{"compound": "Ti at the symmetric Σ5 (310)[001] tilt GB in W (bcc)", "system": "substitutional (W replaced), solute loading 1.26 atoms per nm²", "method": "LAK + Landauer transport", "remark": "the same calculation in r2SCAN missed its lab check on pure metals' clean boundaries; the solute hardly binds there; the solute's site lies off the boundary plane; may not be converged", "increase in resistance-area product over the clean boundary [fΩ m²]": 0.1, "area-normalized resistance [fΩ m²]": 1.39, "1 − T̄ (T̄ = mean electron transmission probability) [%]": 51.5, "ballistic Landauer conductance per unit area [×10¹⁵ S/m²]": 0.3710}
{"compound": "Sn-decorated Σ3(112)/[11̄0] STGB in fcc-Ir", "system": "substitutional (Ir replaced), solute loading 2.76 atoms per nm²", "method": "LAK + Landauer transport", "remark": "the same calculation in r2SCAN missed its lab check on pure metals' clean boundaries; may not be converged", "increase in resistance-area product over the clean boundary [fΩ m²]": 0.178, "area-normalized resistance [fΩ m²]": 0.781, "1 − T̄ (T̄ = mean electron transmission probability) [%]": 60.6, "ballistic Landauer conductance per unit area [×10¹⁵ S/m²]": 0.7762}